{"formula": "Hf2Au2InGa intermetallic", "sg": "No. 160", "case": "1 + 1 superlattice", "xc": "DFT-LDA", "formation energy from the elements [eV per atom]": -0.5}
{"formula": "NaAgCd2In2S6", "sg": "No. 6", "case": "1 + 1 superlattice", "xc": "DFT (PBEsol)", "remark": "doubtful: the gap is so narrow that the bands may be inverted", "m_h* (harmonic average over directions) [mₑ]": 0.329}
{"formula": "Cs2CAs2", "sg": "No. 12", "xc": "r2SCAN+D3(BJ)", "average electronic part of the relative permittivity": 3.893, "static refractive index n(0) averaged over directions": 1.973}
{"formula": "Li4Ni", "sg": "I4/mmm", "xc": "DFT-LDA", "remark": "doubtful: it includes the strain energy of another functional's geometry", "formation energy from the elements [eV per atom]": 0.1}
{"formula": "rutile titania", "sg": "No. 136", "xc": "DFT (PBEsol)", "median optical transition energy [eV]": 4.666}
{"formula": "cesium potassium gold chloride CsKAu2Cl8", "sg": "No. 2", "case": "2 + 2 superlattice", "xc": "DFT (PBEsol)", "remark": "doubtful", "electron effective mass m* [mₑ]": 5.53}
{"formula": "MnCu4ZnInGa", "sg": "No. 123", "case": "1 + 1 superlattice", "xc": "DFT (r2SCAN)", "calculated E_g [eV]": 0.0}
{"formula": "Lu2NAs", "sg": "R-3m", "xc": "PET-OMat-S (machine-learned potential)", "cell volume per atom [Å³/atom]": 18}
{"formula": "Cs2AgCuTe2", "sg": "P-6m2", "xc": "PET-MAD-S 1.6 (machine-learned potential)", "formation energy from the elements [eV per atom]": -0.7}
{"formula": "TiS", "sg": "P-6m2", "xc": "MS2", "calculated E_g [eV]": 0.0}
{"formula": "Ag2CuNiIn4 intermetallic", "sg": "No. 187", "case": "1 + 1 superlattice", "xc": "MACE-MPA-0 (machine-learned potential)", "VRH shear modulus G [GPa]": 8.72, "Young's modulus (Voigt–Reuss–Hill average) [GPa]": 25.00, "C11 [GPa]": 64.19, "C12 [GPa]": 58.93, "C13 [GPa]": 54.47, "C33 [GPa]": 120.9}
{"formula": "Ti4Ni3Pt3 intermetallic", "sg": "No. 12", "case": "2 + 2 superlattice", "xc": "MACE-MPA-0 (machine-learned potential)", "bulk modulus K [GPa]": 148}